DFT results

We ran HSE06 on RbBe2B2O4(BO3) (space group Pmn21) and found that its computed least direct gap is 6.77 eV and its computed band gap with spin-orbit coupling is 6.66 eV.
We ran r2SCAN+rVV10 on CaMgSe2 (space group Cmcm) and found that its electrons per atom (filled shells, Se 4p) is 5.4 and its band centre from the valence band top (filled shells, Se 4p) is -1.83 eV.
We ran r²SCAN on Sr2LuSbO6 (space group C2/m) and found that its nearest neighbours (Sb–O) is 1.98 Å, its nearest neighbours (Lu–O) is 2.18 Å and its nearest neighbours (Sr–O) is 2.52 Å.
When Nb6CrRu5 intermetallic (space group Cmmm) is calculated with r²SCAN, the states at the Fermi level per eV per atom of its element (Nb 4d) is 1.14, the states at the Fermi level per eV per atom of its element (Cr 3d) is 0.37 and the states at the Fermi level per eV per atom of its element (Ru 4d) is 0.88.
We ran r2SCAN+rVV10 on La4PtSe3 (space group Cmmm) and found that its nearest neighbours (La–Pt) is 2.92 Å and its nearest neighbours (La–Se) is 3.02 Å.
We ran r²SCAN on scandium niobium carbide (Sc2Nb2C3) (space group C2/m) and found that its colour CIELAB (L*) is 70, its colour CIELAB (a*) is 3, its colour CIELAB (b*) is 0.00 and its colour CIELAB (C*) is 3.
We ran r²SCAN on BaCF (space group C2/m) and found that its hole mass (along a) is 6.0 m_e and its hole mass (along b) is 16 m_e.
We ran r2SCAN+rVV10 shifted to the HSE06 gap on C12H24N6O6S4 (space group P-1) and found that its refractive index at 589 nm (along a) is 1.65, its refractive index at 589 nm (nearly perpendicular to the ab plane) is 1.71 and its refractive index at 589 nm (at 29° from b) is 1.86.